Calculated properties

When MgTa2O6 (P-421m) is calculated with LDA (remark: doubtful: it includes the strain energy of another functional's geometry), the energy relative to the P42/mnm ordering is 24.98 meV atom⁻¹.